Computed values

Compound & Case & Functional & Remark & Result \\
\hline
interstitial N in the Ir(111) subsurface & weakest-bound N at 5.2 atoms/nm² (3/cell), most stable subsurface site at depth ≤ 2.15 Å, others still adsorbed & rev-vdW-DF2 & - & N vib. freq. (fixed host, min. of 3 modes) 659 cm^-1; N local vibrational mode (LVM) frequency, middle of three, host frozen 672 cm^-1; highest of the three vibrational frequencies of N (host atoms fixed) 744 cm^-1 \\
gaseous HfClBr2 & name: dibromochlorohafnium & ωB97X-D3(BJ) & - & interatomic distance d(Hf-Cl) 2.322 Å; distance from the hafnium centre to a ligand bromine atom 2.469 Å; Br–Hf–Br angle 121 degrees; Br–Hf–Cl valence angle 120 degrees \\
an adlayer of NH2 on Si-terminated tetragonal MoSi2(112) & 1.24 nm² cell & RPBE//rev-vdW-DF2 & not checked against measurements & average formation energy per adsorbate at a coverage of 0.8 nm⁻², relative to gas-phase NH3 and H2 -0.70 eV \\
a-InZnO (In:Zn = 1:3) & O atom (bonded to 4 Zn; 2.91 Å from the defect) at interstitial H (charge -1; as a hydroxyl; nearest metals Zn at 2.2 Å, Zn at 2.3 Å, Zn at 2.4 Å, Zn at 2.6 Å and In at 2.8 Å) & HSE06 on r²SCAN geometries & such values missed their lab check; a learned potential made the glass; it may ionize in a larger cell; metals trap two of the electrons, and in HSE06 such forms are almost never as stable as charge +1 & oxygen-17 quadrupolar coupling C_Q -2.60 MHz \\
CH3O adlayer on the Co/Si-terminated CoSi(100) surface & lateral cell area: 1.17 nm² & r²SCAN+rVV10//rev-vdW-DF2 & not checked against measurements; the surface itself rearranges; at best metastable in rev-vdW-DF2; the energy of spin polarization is rev-vdW-DF2's; the slab's lower magnetic state isn't used & ΔE_f per adsorbate at θ = 8.5 nm⁻² (ref. CH4(g), H2O(g), H2(g)) 0.48 eV; ΔE_f per adsorbate at θ = 10.2 nm⁻² (ref. CH4(g), H2O(g), H2(g)) 0.72 eV; ΔE_f per adsorbate at θ = 11.1 nm⁻² (ref. CH4(g), H2O(g), H2(g)) 0.88 eV \\
Al(CH3)2Cl* → Al(CH3)Cl* + CH3* on Al/Sc-terminated Al3Sc(111) & - & rev-vdW-DF2 & this method missed its lab check & E_TS − E_IS, with the adsorbed reactant as initial state 0.44 eV; energy of the activated complex relative to the reactant in the gas phase -0.99 eV \\
gaseous SiMeBr & name: bromo(methyl)silicon & binary-encounter-Bethe (BEB) theory on Hartree-Fock orbitals with an ωB97M-V threshold & not checked against measurements & total ionisation cross section σ_ion for 70 eV electrons 10.5 Å²; total ionisation cross section σ_ion for 100 eV electrons 9.81 Å²; total ionisation cross section σ_ion for 200 eV electrons 7.32 Å²; total ionisation cross section σ_ion for 500 eV electrons 4.09 Å²; total ionisation cross section σ_ion for 1000 eV electrons 2.43 Å² \\
HfO2:Ca (Pca2₁, 3.12% cation-site substitution, 1.56% of O sites vacant for charge balance) & (111)-oriented film at -2% biaxial strain, single Hf31CaO63 special quasirandom structure & r²SCAN+rVV10 & - & mean Born effective charge on Ca atoms 2.57 e; mean Born effective charge on Hf atoms 5.17 e; mean Born effective charge on O atoms -2.59 e \\